Al₂AgCuS₂Te₂ (P1, triclinic) was studied in PBEsol, where its mean electron effective mass equals 0.15 m_e.